C4H8AgN3S [P21/m]
functional: r2SCAN+rVV10
electron effective mass: 5.10 electron masses

YSc5Ni4 [P4/mmm]
functional: r2SCAN
states at the Fermi level per eV per atom of its element (Y 4d): 1.53
states at the Fermi level per eV per atom of its element (Sc 3d): 0.70
states at the Fermi level per eV per atom of its element (Ni 3d): 0.47